| compound | symmetry | theory | width of hyperbolic range [eV] | mean interband ε2 from 800 to 2500 nm |
|---|---|---|---|---|
| PdCu3Al4 | P4/mmm | r2SCAN | 0.00 | 44 |
| YAg2Sn2 | P4/nmm | r2SCAN | 0.25 | 29 |
| Mg₂Cu₂AgZn₅ | P4/mbm | r2SCAN | 0.00 | 68 |
| Ag₂BiSbTe₄ | P2/m | r2SCAN+rVV10 | 0.00 | 13 |
| La₃RhAu₂ | C2/m | r2SCAN | 0.00 | 36 |
| Sc₃Rh₄ | R-3 | r2SCAN | 0.00 | 49 |
| La2MgZn4In3 | P-4m2 | r2SCAN | 0.00 | 29 |
| Y₂Pd₄Zn₃ | Cmce | r2SCAN | 0.00 | 50 |